Simulation summary

Crystal & Symmetry & Theory & Result \\
\hline
zirconium dicarbonate & P42/nmc, no. 137 & r2SCAN+rVV10 & atomic volume 13 Å³ per atom \\
CCl4GdOY3 & P3m1, no. 156 & DFT (r2SCAN) & formation energy per atom -2.3 eV per atom \\
Cl2Li4O & I4/mmm, no. 139 & hybrid DFT (HSE06) & calculated bandgap energy 6.7 eV \\
NO4Zr & P-1, no. 2 & r2SCAN+rVV10 & formation energy per atom -2.0 eV per atom \\
(20-1)-oriented Co4CrSi4Ti3 surface & Pm, no. 6 & DFT (PBEsol) & surface formation energy 2.7 J m⁻² \\
N6SiW3 & Cm, no. 8 & DFT (r2SCAN) & formation energy per atom -0.7 eV per atom \\
V3In2Sn5 & Amm2 & DFT (r2SCAN) & calculated bandgap energy 0.0 eV \\
(101)-oriented copper dithiocyanate surface & P-1, no. 2 & r2SCAN+rVV10 & surface formation energy 0.1 J m⁻² \\
AgNa2O4Si & P4/nmm, no. 129 & DFT (r2SCAN) & bulk elastic modulus 78 GPa \\
Al3F17Sn2 & Cm, no. 8 & DFT (r2SCAN) & formation energy per atom -3.3 eV per atom \\
PbTe3Tl4 & I4/mcm, no. 140 & r2SCAN+rVV10 & total magnetic moment per atom 0.0 μ_B/atom \\
AuHfInO5 & P21, no. 4 & r2SCAN+rVV10 & formation energy per atom -2.1 eV per atom \\